DFT results

Within DFT-r2SCAN, P as a dilute alloying solute in MAX-phase Zr2GaC is found to have a solution energy of P on the C site of -1.52 eV, a ΔH_sol(P on C site) at saturation of 1.00 eV and a ΔV per P-for-C substitution of 10.8 Å^3.